First-principles data

MoO2Cl2 adsorbed on AlN(10-10), with one OH on each top Al and one H on each top N, coverage 1.08 per nm², intact
functional: r2SCAN+rVV10
remark: the surface is metastable, as it has a lower form
shortest bond from adsorbate Mo to surface O: 2.32 Å
minimum H-bond length, surface N-H···Cl (H···acceptor distance): 2.53 Å
largest adsorption-induced change in Mo-Cl bond length: 0.175 Å
largest adsorption-induced change in Mo-O bond length: 0.004 Å